DFT results

rev-vdW-DF2 gives *CHCHCHCHC → *CCHCHCHC + *H over Ru(10-11) (remark: this method missed its lab check) a transition-state energy relative to the adsorbed reactant of 0.39 eV.
rev-vdW-DF2 predicts that *AlH2F → *AlH2 + *F over Mo(110) (remark: this method missed its lab check) has a transition-state energy relative to the adsorbed reactant of 1.03 eV and a transition-state energy relative to the gas-phase reactant of -1.97 eV.